Q: What does r²SCAN give for Cl1 Cr1 Li3 O4 (P4/nmm)?
A: The electron mass m* in the basal (ab) plane is 2.9 m₀.

Task: estimate the r²SCAN result for Ac2 N6 P2 Ti1 (R-3m).
Answer: electron mass m* in the basal (ab) plane 0.98 m₀ and electron effective mass along c 4.1 m₀

Q: What does r2SCAN+U+rVV10 give for Cl7 Mn2 Tl2 (C2/m)?
A: The electron effective mass in a direction tilted 7 degrees from the a axis is 4.7 m₀, the electron effective mass at 7° from c* is 12 m₀ and the b-axis electron effective mass is 34 m₀.

Task: estimate the r²SCAN result for Al1 Mn1 Nd3 S7 (P6_3).
Answer: electron mass m* in the basal (ab) plane 6.5 m₀ and electron effective mass along c 1.6 m₀